{"formula": "Pd4CuIn", "sg": "C2/m, #12", "case": "neutral copper-on-palladium antisite (Cu_{Pd}) (next to 2 Cu, 3 In and 7 Pd), 36 atoms/cell", "xc": "hybrid DFT (HSE06)", "electronic DOS in a window of about ±0.4 eV centered on the Fermi energy [states/eV per atom]": 0.274}
{"formula": "Ti4AlC3", "sg": "P63/mmc, #194", "case": "hafnium substituting for titanium (Hf_{Ti}) (3-fold site), dopant: Hf, 4.17%", "xc": "DFT (PBEsol)", "electronic DOS in a window of about ±0.4 eV centered on the Fermi energy [states/eV per atom]": 0.286}
{"formula": "Ti2TaNbC4", "sg": "Pmmm, #47", "case": "neutral niobium-on-tantalum antisite (Nb_{Ta}), 32 atoms/cell", "xc": "DFT (PBEsol)", "electronic DOS in a window of about ±0.4 eV centered on the Fermi energy [states/eV per atom]": 0.285}
{"formula": "VNi2Zn3", "sg": "P4/mmm, #123", "xc": "DFT (PBEsol)", "electronic DOS in a window of about ±0.4 eV centered on the Fermi energy [states/eV per atom]": 0.639}
{"formula": "La2Cu2P3", "sg": "P-1", "case": "C substituting for P (8-fold site), 1 in 12", "xc": "DFT (r2SCAN)", "electronic DOS in a window of about ±0.4 eV centered on the Fermi energy [states/eV per atom]": 0.293}
{"formula": "In5N2As2Sb", "sg": "Cm, #8", "case": "neutral arsenic vacancy defect (Vac_{As}) (site 2 of 2), 30 atoms/cell", "xc": "DFT (PBEsol)", "electronic DOS in a window of about ±0.4 eV centered on the Fermi energy [states/eV per atom]": 0.152}
{"formula": "Ca2CuO3", "sg": "Immm, #71", "xc": "vdW-DF-cx", "electronic DOS in a window of about ±0.4 eV centered on the Fermi energy [states/eV per atom]": 0.129}
{"formula": "hexagonal NbB2", "case": "gallium substituting for niobium (Ga_{Nb}), dopant: Ga, 6.25%", "xc": "DFT (PBEsol)", "electronic DOS in a window of about ±0.4 eV centered on the Fermi energy [states/eV per atom]": 0.332}
{"formula": "Pd3Sn2S2", "sg": "I213, #199", "case": "neutral tin self-interstitial (Sn_{i}), 28 atoms/cell", "xc": "DFT (r2SCAN)", "electronic DOS in a window of about ±0.4 eV centered on the Fermi energy [states/eV per atom]": 0.340}
{"formula": "Ta3Pd", "sg": "Pm-3n", "xc": "DFT (r2SCAN)", "electronic DOS in a window of about ±0.4 eV centered on the Fermi energy [states/eV per atom]": 0.958}
{"formula": "BaPd4SnP2", "sg": "P4/mmm, #123", "xc": "r2SCAN+SOC", "electronic DOS in a window of about ±0.4 eV centered on the Fermi energy [states/eV per atom]": 0.537}
{"formula": "Ta2WMoSe8", "sg": "P3m1, #156", "case": "antimony substituting for tantalum (Sb_{Ta}) (site 2 of 2), 1 of 6 replaced", "xc": "rVV10", "electronic DOS in a window of about ±0.4 eV centered on the Fermi energy [states/eV per atom]": 0.335}
{"formula": "TaWS3Se", "sg": "Cm", "xc": "vdW-DF3-opt1", "electronic DOS in a window of about ±0.4 eV centered on the Fermi energy [states/eV per atom]": 0.502, "shear modulus (VRH average) [GPa]": 36.94, "Young's modulus (Voigt–Reuss–Hill average) [GPa]": 90.74, "ν_VRH": 0.228}
{"formula": "Ti3Zn3N", "sg": "Fd-3m, #227", "case": "indium substituting for zinc (In_{Zn}) (6-fold site), 1 of 12 replaced", "xc": "hybrid DFT (HSE06)", "electronic DOS in a window of about ±0.4 eV centered on the Fermi energy [states/eV per atom]": 0.488}
{"formula": "Rh3CuAl2", "sg": "P4/mmm", "case": "neutral Rh vacancy (14-fold site), 24-atom cell", "xc": "r2SCAN+rVV10", "electronic DOS in a window of about ±0.4 eV centered on the Fermi energy [states/eV per atom]": 0.468}
{"formula": "Mg2Co2Ge", "sg": "P4/mbm", "xc": "DFT (LDA)", "electronic DOS in a window of about ±0.4 eV centered on the Fermi energy [states/eV per atom]": 0.658, "largest single-site spin moment (m_max) [Bohr magnetons]": 0.000}